Calculations on O on N's site in MgZrN2 [R-3m] (in the growth that favours it most) with r2SCAN with HSE06 band edges (remark: further charges may be stable) yield a ΔH_f (E_F = E_VBM + E_g/2) of -0.19 eV.

With r2SCAN with HSE06 band edges, we obtain for the Ta(Zr) defect in baddeleyite (ZrO₂) (in the growth limit that most favours this defect) a ΔH_f (E_F = E_VBM + E_g/2) of -1.31 eV.

With r2SCAN with HSE06 band edges, we obtain for the Sn(Bi) defect in LuBi₃O₆ [R-3, no. 148] (in the growth limit that most favours this defect) a ΔH_f (E_F = E_VBM + E_g/2) of 0.07 eV.

With r2SCAN+rVV10 with HSE06 band edges, we obtain for the Biᵢ defect in BiInTe₂ [R3m, no. 160] (in the growth limit that most favours this defect) (remark: further charges may be stable; The perfect crystal gains by a distortion that a defect or a carrier set off in another calculation, so it is probably unstable at 0 K, and these numbers are for the undistorted form) a ΔH_f (E_F = E_VBM + E_g/2) of 0.61 eV.

With r2SCAN with HSE06 band edges, we obtain for Ti on Al's site in α-AlF3 [R-3c] (in the growth that favours it most) a ΔH_f (E_F = E_VBM + E_g/2) of 0.20 eV.

Calculations on the F(O) defect in C₁₇H₁₇O₅P [P2₁, no. 4] (Wyckoff 2a, (x, y, z) = (0.13, 0.66, 0.6), μ_i fixed by the compound's decomposition products) with r2SCAN+rVV10 with HSE06 band edges (remark: further charges may be stable) yield a ΔH_f (E_F = E_VBM + E_g/2) of 0.01 eV.

With r2SCAN with HSE06 band edges, we obtain for Sb on Ba's site in BaSbO2Cl [Cmcm] (in the growth that favours it most) (remark: further charges may be stable) a ΔH_f (E_F = E_VBM + E_g/2) of 0.87 eV.

With r2SCAN with HSE06 band edges, we obtain for the Sb(Bi) defect in BaBiSbO₆ [P-31c, no. 163] (in equilibrium with the competing phases the host would decompose into) a ΔH_f (E_F = E_VBM + E_g/2) of 0.03 eV.

Calculations on the Nb(Ti) defect in Ba₂HfTiO₆ [P4mm, no. 99] (in the growth limit that most favours this defect) with r2SCAN with HSE06 band edges (remark: further charges may be stable) yield a ΔH_f (E_F = E_VBM + E_g/2) of -1.18 eV.

With r2SCAN with HSE06 band edges, we obtain for Mg on Ga's site in GaAlN2 [Pmc21] (in the growth that favours it most) (remark: further charges may be stable) a ΔH_f (E_F = E_VBM + E_g/2) of 0.72 eV.

With r2SCAN+rVV10 with HSE06 band edges, we obtain for the O(N) defect in hexagonal antiperovskite Ba₃SbN [P6₃/mmc, no. 194] (in the growth limit that most favours this defect) (remark: further charges may be stable) a ΔH_f (E_F = E_VBM + E_g/2) of -0.54 eV.

Calculations on the Hᵢ defect in Ba₃Ca₂Si₂N₆ [C2/c, no. 15] (in the growth limit that most favours this defect) with r2SCAN with HSE06 band edges (remark: further charges may be stable) yield a ΔH_f (E_F = E_VBM + E_g/2) of 0.68 eV.

Calculations on the N(O) defect in HfSnSi₂O₇ [C2, no. 5] (2b site (0, 0.63, 0.5), under growth conditions most favorable to the defect) with r2SCAN with HSE06 band edges (remark: further charges may be stable) yield a ΔH_f (E_F = E_VBM + E_g/2) of 1.42 eV.

With r2SCAN with HSE06 band edges, we obtain for the In(Sr) defect in double perovskite Sr₂InNbO₆ [P2₁/c, no. 14] (in the growth limit that most favours this defect) a ΔH_f (E_F = E_VBM + E_g/2) of 0.64 eV.

Calculations on the Bᵢ defect in Cd₂B₂O₅ [P-1, no. 2] (in the growth limit that most favours this defect) with r2SCAN with HSE06 band edges (remark: further charges may be stable) yield a ΔH_f (E_F = E_VBM + E_g/2) of 1.90 eV.

With r2SCAN with HSE06 band edges, we obtain for the Ba(Pt) defect in Ba₅Pt₂O₉ [P321, no. 150] (2d (1/3, 2/3, z) with z = 0.9, growth limit where the defect's ΔH_f is lowest) a ΔH_f (E_F = E_VBM + E_g/2) of 2.25 eV.

With r2SCAN with HSE06 band edges, we obtain for Mg on Hf's site in Mg2HfO4 [C2/m] (in the growth that favours it most) (remark: further charges may be stable) a ΔH_f (E_F = E_VBM + E_g/2) of 0.96 eV.

With r2SCAN with HSE06 band edges, we obtain for Sm on U's site in K2UO4 [I4/mmm] (in the growth that favours it most) a ΔH_f (E_F = E_VBM + E_g/2) of 2.35 eV.

Calculations on the W(Sb) defect in Li₃SbO₄ [P2/c, no. 13] (in the growth limit that most favours this defect) with r2SCAN with HSE06 band edges yield a ΔH_f (E_F = E_VBM + E_g/2) of -0.08 eV.

Calculations on the Gd(Zn) defect in Zn₂SeS [P3m1, no. 156] (lattice site 1a (0 0 0), growth environment most favourable for its incorporation) with r2SCAN with HSE06 band edges yield a ΔH_f (E_F = E_VBM + E_g/2) of 0.88 eV.

With r2SCAN with HSE06 band edges, we obtain for La on Ba's site in BaCu2O2 [I41/amd] (in the growth that favours it most) (remark: further charges may be stable) a ΔH_f (E_F = E_VBM + E_g/2) of 1.33 eV.

With r2SCAN with HSE06 band edges, we obtain for the Sc(Hf) defect in orthorhombic-I HfO₂ [Pbca, no. 61] (in the growth limit that most favours this defect) a ΔH_f (E_F = E_VBM + E_g/2) of -0.35 eV.

With r2SCAN with HSE06 band edges, we obtain for the Srᵢ defect in Ba₅SrO₆ [C2/m, no. 12] (in the growth limit that most favours this defect) (remark: further charges may be stable) a ΔH_f (E_F = E_VBM + E_g/2) of 1.05 eV.

Calculations on Ti on Al's site in LiAlSi2O6 [C2/c] (in the growth that favours it most) with r2SCAN with HSE06 band edges yield a ΔH_f (E_F = E_VBM + E_g/2) of -0.18 eV.